First-principles data

transition-state theory on r2SCAN+rVV10 gives the reaction Si-Si + NH3 → Si-NH2 + H-Si of one molecule with one Si-Si bond in amorphous hydrogenated silicon with 10 at.% hydrogen content (simulated as H12Si108) (for cleavage of one 2.49 Å bond selected for a low saddle-point energy, between the attacked Si (bonded to 4 Si) and the leaving Si (bonded to 4 Si, at 82°, 111° and 132° to the bond)) (remark: not checked against measurements; a learned potential made the glass; the highest of 2 saddles; no tunnelling or back reaction) a lg A at 25 °C (prefactor A in s⁻¹, incl. ZPVE contribution) of 14.9, a log10 of the rate constant in s⁻¹ from the pre-reaction complex at 400 °C of 9.4, a lg A at 400 °C (prefactor A in s⁻¹, incl. ZPVE contribution) of 13.3, a log10 of the rate constant in s⁻¹ from the pre-reaction complex at 900 °C of 10.5 and a lg A at 900 °C (prefactor A in s⁻¹, incl. ZPVE contribution) of 12.8.
rev-vdW-DF2 predicts that the reaction SiH3SiH* → SiH3* + SiH* on Si/Ti-terminated C54-TiSi2(131) (axes a < b < c) (remark: this method missed its lab check; an adsorbate has partly split) has an Ea from the adsorbed reactant of 0.08 eV.
r2SCAN+rVV10 predicts that wz-GaN with a cation-site B concentration of 16.7% ((0001) film, equibiaxial strain -2%, one SQS realization (Ga40B8N48), lowest unconstrained path found for polarization switching in 48 f.u.) has a volume per cation at the transition state of 20.57 Å^3, a c/a at the transition state of 1.744 and a calculated energy band gap (at the transition state) of 2.8 eV.
optB88-vdW//rev-vdW-DF2 predicts that the reaction Cu(hfac)(vtms)* → Cu(vtms)* + hfac* on Al-terminated θ-CuAl2(001) precovered with 21.9 Cu per nm² (1.83 nm² cell, hfac: hexafluoroacetylacetonate, vtms: vinyltrimethylsilane, SiC5H12) (remark: the same calculation in rev-vdW-DF2 missed its lab check on clean surfaces' barriers; the surface itself rearranges; the layer rearranges into a lower form than its reference; it may split as it lands; the saddle has no imaginary mode on a rigid slab; counts from the reactant's rearranged layer; the layer is metastable) has an Ea from the adsorbed reactant of 0.06 eV.
LC-ωPBE-D3(BJ)/SMD//B3LYP-D4 predicts that the hydrolysis of the Si-Si bond in SiH2(OH)-SiH2OH (a cluster model of silicon) in aqueous solution (in neat water with 3 additional explicit waters, associative route) (remark: this method missed its lab check; the change with temperature is unreliable) has a per-bond log10 TST rate (rate in s⁻¹) in water alone at T = 80 °C of -6.6 and a per-bond log10 TST rate (rate in s⁻¹) in water alone at T = 160 °C of -4.6.
HSE06 on r2SCAN+rVV10 geometries gives cubic zinc-blende AlN with 25% of the cations substituted by Mg and 8.33% by Mo (no applied stress, one SQS realization with cell contents Al32Mg12Mo4N48) (remark: this method missed its lab check) a calculated energy band gap (counting any defect levels) of 1.7 eV.
HSE06 on r2SCAN geometries gives an In atom (bonded to 6 O; 2.78 Å from the defect) at interstitial H (charge -1; as a hydroxyl; nearest metals Zn at 2.4 Å, In at 2.4 Å, In at 2.8 Å, Zn at 3.0 Å and In at 3.0 Å) in a-In-Zn-O (cation ratio In:Zn = 1:2) (remark: such values missed their lab check, which had only other elements; a learned potential made the glass; it may ionize in a larger cell; metals trap two of the electrons, and in HSE06 such forms are almost never as stable as charge +1) an indium-115 quadrupolar coupling C_Q of -154 MHz.
HSE06 on r2SCAN geometries gives an O atom (bonded to 2 Ga and 1 Zn; 3.74 Å from the defect) at interstitial H (charge -1; as a hydroxyl; nearest metals Ga at 2.3 Å, Ga at 2.4 Å, Ga at 2.4 Å, Ga at 2.9 Å and Ga at 3.0 Å) in a-Ga-Zn-O (cation ratio Ga:Zn = 5:1) (remark: such values missed their lab check; a learned potential made the glass; metals trap two of the electrons, and in HSE06 such forms are almost never as stable as charge +1) a ¹⁷O QCC (C_Q) of 5.27 MHz.
PBEsol on r2SCAN geometries gives Si_Ta substitutional defect in amorphous Ta50Si20N30 (site-averaged) (remark: not checked against measurements; a learned potential made the glass; some hops differ from the host atom's; only 2 sites gave a value; sites were chosen for an easy hop of the host's atom) an Eb(solute–V_Ta), neighbouring pair, positive for attraction of 0.17 eV.
scalar-relativistic r2SCAN predicts that an isolated pair of neutral K and Rb atoms (lowest electronic state found) has a HOMO eigenvalue at an interatomic distance of 0.25 Å of -3.95 eV, a HOMO eigenvalue at an interatomic distance of 0.3 Å of -3.69 eV, a HOMO eigenvalue at an interatomic distance of 0.35 Å of -3.45 eV, a HOMO eigenvalue at an interatomic distance of 0.4 Å of -2.95 eV, a HOMO eigenvalue at an interatomic distance of 0.45 Å of -5.48 eV and a HOMO eigenvalue at an interatomic distance of 0.5 Å of -5.19 eV.
HSE06 ΔSCF on r2SCAN geometries gives a phosphorus–fluorine defect pair (P_N–F_i) in gallium nitride (charge -1, atom: Ga with 3 N at 1.94 Å and 1 P at 2.15 Å, 2.2 Å from the defect) (remark: such values missed their lab check, which had only other elements) a binding-energy shift of the Ga 2p photoemission peak from its position in the defect-free material of -0.58 eV.
DFT-r2SCAN gives Ag on Al's site in alpha-Al2O3 (R-3c) (in its lowest form at each charge) (remark: not checked against measurements) a lowest principal value of the defect elastic dipole, q = -2, Fermi energy at the valence-band maximum (expansion positive) of 8.2 eV, an intermediate principal value of the elastic dipole tensor (positive = expansive) for charge state -2, Fermi level at the VBM of 32.7 eV and a largest eigenvalue of the defect force-dipole tensor at charge -2, with the Fermi level at the valence band edge (positive when the defect expands the lattice) of 32.7 eV.
DFT (LDA) predicts that wurtzite GaN with Be on 2.08% of the cation sites and O on 2.08% of the anion sites (stress-free, one quasi-random Ga47BeN47O cell, lowest unconstrained path found for polarization reversal in 48 formula units) (remark: not checked against measurements) has a switching barrier Eb of 119.4 meV per formula unit.
DFT-r2SCAN predicts that a substitutional fluorine impurity (F_O) in an amorphous oxide of Ga and Zn in the atomic ratio 2:1 (for EF at the conduction band minimum and ½F2 and ½O2 reservoirs, at the oxygen site formerly bound to gallium at 1.85 and 1.92 Å and zinc at 2.20 and 2.24 Å) (remark: a learned potential made the glass; not checked against measurements; one site in one model; may include the glass's own relaxation) has an energy of formation for charge state +1 of -0.38 eV.
ωB97M-V//PBE0-D3(BJ) gives the gas-phase reaction SiMe2Cl2 + NH3 → SiMe2Cl(NH2) + HCl a reaction enthalpy ΔHr at T = 298 K of 36.4 kJ/mol, a reaction Gibbs free energy at 298 K and 1 bar of 36 kJ/mol, a reaction Gibbs free energy at 500 K and 1 bar of 35 kJ/mol and a reaction Gibbs free energy at 700 K and 1 bar of 33 kJ/mol.
DFT-HSE06 gives tetragonal ZrO2:Ge (P42/nmc, Ge at 6.25% of cations) (no applied stress, one SQS realization with cell contents Zr30Ge2O64) (remark: not checked against measurements) a mean high-frequency relative permittivity of 4.67.
ωB97X-D3(BJ) gives gaseous Pd(O2CH)2⁺ (doublet, cation of: bis(formato)palladium) an E_ZPE of 1.338 eV.
DFT-r2SCAN gives titanium nitride (Fm-3m) (under [111] uniaxial tensile stress) (remark: past the first instability in r2SCAN) a transverse strain along [1-10] at 32.5% tensile strain of -3.7 %, a transverse strain along [1-10] at 35% tensile strain of -3.7 %, a transverse strain along [1-10] at 37.5% tensile strain of -3.8 %, a transverse strain along [1-10] at 40% tensile strain of -3.8 %, a transverse strain along [1-10] at 42.5% tensile strain of -4.0 % and a transverse strain along [1-10] at 45% tensile strain of -4.1 %.
harmonic transition-state theory on optB88-vdW//rev-vdW-DF2 gives the PO(a) → O(a) + P(a) dissociation step on the Ru(10-15) facet (remark: the same calculation in rev-vdW-DF2 missed its lab check on barriers) a log10(kf/s⁻¹) at 200 °C of 7.8, a log10(kf/s⁻¹) at 300 °C of 8.6, a log10(kf/s⁻¹) at 400 °C of 9.2 and a log10(k_rev/s⁻¹) at 300 °C, per site at unit coverages of 0.2.
CCSD(T)//PBE0-D3(BJ) gives the gas-phase reaction Ti(NMe2)(OiPr)3 → Ti(NMe2)(OiPr)2 + OiPr (remark: not checked against measurements) a bond dissociation enthalpy (BDE) at 298 K of 429.5 kJ/mol.
r2SCAN on r2SCAN+rVV10 geometries gives an N atom (in C9H24HfN3; bonded to 2 C and Hf; accepting an H bond from N) of the adsorbed product of the step N-H* + Hf(NEtMe)4 → N-Hf(NEtMe)3* + HNEtMe on α-cristobalite SiO2(101) surface with 4.9 NH2 groups per nm² (adsorption density 0.61 nm⁻²) (remark: one of several forms of this termination; the surface is metastable, as it has a lower form; the product may have lower forms) a ground-state partial charge on N from Bader analysis of -1.31 e, a N Bader charge (core-hole state, incl. hole charge) of -1.20 e and a number of electrons gained by the adsorbate on core-hole formation from Bader analysis, which overestimates the charge transfer of 0.13.
HSE06 on r2SCAN geometries gives an O atom (neighbours Ga at 1.84 Å (which has 4 O), Ga at 1.84 Å (4 O), In at 2.50 Å (5 O); 2.35 Å from the defect) at interstitial H (charge -1; as H on metal; nearest metals In at 1.8 Å, In at 1.9 Å, Zn at 2.6 Å, Ga at 2.8 Å and In at 3.4 Å) in low-density amorphous InGaZnO4 (5.24 g/cm³) (remark: such values missed their lab check; a learned potential made the glass; usually not the lowest form at this charge; includes a lasting rearrangement of the glass) a ¹⁷O QCC (C_Q) of 5.84 MHz and a quadrupolar asymmetry parameter ηQ of 0.38.
B3LYP-D4/C-PCM predicts that the second transition state in the aqueous cleavage of the Si-O bond of Si(OH)3-OAs(OH)2 (a cluster model of arsenic-doped oxide) by HF with H3O⁺ (3 further explicit waters, etchant at 1 mol/L, its parts already together, associative path; at this point: 2 H transfers) has a Si–O distance to the leaving group of 1.688 Å and an unsigned wavenumber of the imaginary mode of 743 cm^-1.
DFT (LDA) gives polar orthorhombic HfO2 (space group Pca2_1) with 6.25% of the cations replaced by Gd and 6.25% by Nb (stress-free, one Hf28Gd2Nb2O64 SQS, homogeneous ferroelectric reversal, oxygen shifting across the cation planes via the Pbcm phase) (remark: the same calculation in r2SCAN+rVV10 missed its lab check; real films switch at far lower fields) an intrinsic switching field from the maximum slope of the energy path, forward of 18.3 MV/cm and an Ec (intrinsic, max. path slope, backward) of 18.1 MV/cm.
LAK on r2SCAN geometries predicts that an O atom (bonded to 3 In and 1 Zn; 2.92 Å from the defect) at an O vacancy holding two H (charge 0; as two H on metals; the missing O was bonded to 2 In and 1 Ga; nearest metals In at 1.8 Å, Ga at 2.1 Å, In at 2.4 Å, Ga at 3.1 Å and Zn at 3.4 Å) in amorphous indium gallium zinc oxide with an atomic ratio of In:Ga:Zn = 3:1:2 (remark: such values missed their lab check; a learned potential made the glass; includes a lasting rearrangement of the glass) has a ¹⁷O QCC (C_Q) of 2.90 MHz.
r2SCAN-D4//ωB97X-D3(BJ) gives the gas-phase ion-pair formation e⁻ + GeCl3(NHMe) → GeCl2(NHMe)⁺ + Cl⁻ + e⁻ (remark: not checked against measurements) a thermochemical threshold Eth(0 K) of 7.74 eV.
transition-state theory on HSE06-D3(BJ)//r2SCAN+rVV10 gives Mo(C6H6)2 adsorbed on β-Si3N4(0001) with 6.0 OH/nm² and 6.0 NH/nm² (A = 1.50 nm², P = 10 Pa) (remark: not checked against measurements; a structure isn't fully relaxed; the slab has a lower form) a log10(equilibrium coverage) of the molecularly adsorbed species at 250 °C, as a fraction of sites and with reactions neglected of -6.4.
PBEsol (partly with r2SCAN force constants) + T-matrix and Boltzmann transport predicts that interstitial B in MgO (Fm-3m) (charge +3, no free-carrier scattering, 1e20 defects/cm³) (remark: the same calculation in r2SCAN missed its lab check on dopants that give free carriers; the defect's scattering is probably a little low) has a mode-averaged phonon-defect scattering rate at ν = 2 THz of 8.1 ns⁻¹, a mode-averaged phonon-defect scattering rate at ν = 3 THz of 41 ns⁻¹, a mode-averaged phonon-defect scattering rate at ν = 4 THz of 130 ns⁻¹, a mode-averaged phonon-defect scattering rate at ν = 6 THz of 230 ns⁻¹, a mode-averaged phonon-defect scattering rate at ν = 8 THz of 230 ns⁻¹ and a mode-averaged phonon-defect scattering rate at ν = 12 THz of 300 ns⁻¹.
r2SCAN ΔSCF on r2SCAN+rVV10 geometries predicts that a surface O atom (bonded to 2 Zr, and to Hf of the adsorbate; 0.3 Å below the adsorbate-free surface's top heavy atom) beside the adsorbed product of the step O-H* + HfCl4 → O-HfCl3* + HCl on hydroxylated (001) surface of monoclinic ZrO2 with 7.5 bridging OH groups per nm² (adsorption density 0.93 nm⁻²) (remark: its lab check passed, but had no case like this; the product may have lower forms) has a binding energy Eb of the oxygen 1s level with respect to the vacuum level of the surface without adsorbates (calibrated to one measured line) of 535.28 eV, an O 1s binding energy shift relative to the substrate peak of 0.26 eV, an initial-state O 1s chemical shift referenced to the substrate signal of 0.08 eV and a relaxation contribution to the O 1s chemical shift with respect to the substrate peak of 0.18 eV.
harmonic transition-state theory on optB88-vdW//rev-vdW-DF2 gives CH3CHCH2* → CH2CHCH2* + H* on Si-precovered Co/Si-terminated CoSi(100) (15.4 Si/nm²) (slab cell with a surface area of 1.17 nm²) (remark: the same calculation in rev-vdW-DF2 missed its lab check on clean surfaces' barriers; the surface itself rearranges; the layer rearranges into a higher form than its reference, and a lower one may exist; the barrier may be too high, as the path starts above the reactants' lowest state) a log10(k_rev/s⁻¹) at 300 °C, per site at unit coverages of -1.7.
DFT-r2SCAN predicts that the Te vacancy at the intrinsic stacking fault on (111) in zinc telluride (F-43m) (defect charge of 0) has a relaxation volume at a bulk-like site far from the fault plane of -13.7 Å^3.
HSE06-D3(BJ)//r2SCAN+rVV10 gives an inhibitor layer of acetic acid (bound by AcOH + OH* → C2H3O2* + H2O) on a-HfO2 (6.7 OH/nm²) (in-plane cell area 1.19 nm²) (remark: r2SCAN+rVV10 missed its lab check on layers' densities and losses; one patch of a glass that a learned potential made) a reaction energy per molecule for raising the grafting density from 5 to 5.9 nm⁻² of 0.11 eV and a reaction energy per molecule for raising the grafting density from 5.9 to 6.7 nm⁻² of 0.25 eV.